Simulation summary

* Mg5ZnO6 in Cmmm, Sb substituting for Mg (site 2 of 3), 1 in 10: DFT-PBEsol unit-cell parameter a 4.334 angstrom, cell parameter along the b axis 13.15 angstrom, unit-cell edge length c 4.303 angstrom, mean dopant–neighbour distance over the 6 closest atoms 2.292 angstrom, volumetric strain based on volume per atom 8.695 %
* La1 Nb2 O8 Y1 in C2: DFT-PBEsol unit-cell parameter a 7.118 angstrom, cell parameter along the b axis 11.16 angstrom, unit-cell edge length c 5.112 angstrom
* CuIn2Te4 in I-4, Hg substituting for In (site 1 of 2), 1 in 10: DFT-PBEsol unit-cell parameter a 6.003 angstrom, unit-cell edge length c 11.87 angstrom, mean dopant–neighbour distance over the 4 closest atoms 2.801 angstrom, volumetric strain based on volume per atom -0.560 %
* wurtzite boron nitride: DFT-PBEsol unit-cell parameter a 2.542 angstrom, unit-cell edge length c 4.205 angstrom, density 3.503 g/cm^3, avg. NN distance r<sub>NN</sub> 1.560 angstrom, mean nearest-neighbour (NN) distance of boron for a coordination number of 4 1.563 angstrom; vs measured: a = 2.55, c = 4.215 Å (wurtzite (B4), X-ray powder diffraction), density 3.48 g/cm³ (wurtzite, 300 K)
* Al1 As2 Ga2 Sb1 in P3m1: DFT (r2SCAN) unit-cell parameter a 4.125 angstrom, unit-cell edge length c 10.09 angstrom
* Ge4 Si3 Sn1 in P3m1, Ge-site Bi (BiGe) (site 2 of 4), 1/16 substitution: DFT (LDA) unit-cell parameter a 3.990 angstrom, unit-cell edge length c 13.25 angstrom, mean dopant–neighbour distance over the 4 closest atoms 2.749 angstrom, volumetric strain based on volume per atom 2.067 %
* Cr1 Ge3 La1 in P6<sub>3</sub>/mmc, Cr-site Mn (MnCr), x_Mn = 25%: DFT-PBE unit-cell parameter a 6.208 angstrom, unit-cell edge length c 5.722 angstrom, mean dopant–neighbour distance over the 6 closest atoms 2.485 angstrom, volumetric strain based on volume per atom -0.737 %
* Hf1 Te4 Ti1 in P-3m1: PBE+D3(BJ) unit-cell parameter a 3.790 angstrom, unit-cell edge length c 12.93 angstrom
* Zn3S2Se in R3m, Cl substituting for S (site 2 of 4), 25% Cl: DFT (r2SCAN) unit-cell parameter a 3.882 angstrom, unit-cell edge length c 60.02 angstrom, mean dopant–neighbour distance over the 4 closest atoms 2.658 angstrom, volumetric strain based on volume per atom 5.738 %
* Ge3 Si5 in Pm, Si-site Al (AlSi) (site 5 of 5), 1/20 substitution: DFT-PBE unit-cell parameter a 6.846 angstrom, cell parameter along the b axis 3.958 angstrom, unit-cell edge length c 6.841 angstrom, mean dopant–neighbour distance over the 4 closest atoms 2.460 angstrom, volumetric strain based on volume per atom 0.862 %
* WC-type molybdenum monocarbide: DFT-PBE unit-cell parameter a 2.913 angstrom, unit-cell edge length c 2.824 angstrom, density 8.638 g/cm^3, avg. NN distance r<sub>NN</sub> 2.196 angstrom, shortest interatomic distance 2.196 angstrom; vs measured: a = 2.9, c = 2.81 Å (simple hexagonal), density 8.7 g/cm³ (γ, hexagonal)
* Ag3 Li1 in P6<sub>3</sub>/mmc: DFT (r2SCAN) unit-cell parameter a 5.711 angstrom, unit-cell edge length c 4.697 angstrom